HSE06 + one-dimensional multiphonon theory predicts that Ge on La's site in hexagonal La2O3 (space group P-3m1) (net spin 1 μB at charge 0 and 0 μB at charge -1, in a metastable form at charge -1) (remark: one charge is never the lowest (negative U); one vibration describes it poorly; depends on where the coupling is taken; such values missed their lab check badly, and real capture can be far faster) has a direct multiphonon capture cross-section at 300 K (electron capture at charge 0) of 5.1e-17 cm², a direct multiphonon capture cross-section at 150 K (electron capture at charge 0) of 3.9e-17 cm², a direct multiphonon capture cross-section at 450 K (electron capture at charge 0) of 7e-17 cm², a direct multiphonon capture coefficient at 300 K (electron capture at charge 0) of 5.8e-10 cm³/s and an activation energy of the capture cross-section near 300 K (electron capture at charge 0) of 0.02 eV.